compound  space group  case  method  T_N from exchange constants fitted to HSE06 energies of spin configurations [K]
Rb2Mn3Te4  Ibam  transition: Néel  HSE06 fit to orders, Monte Carlo  151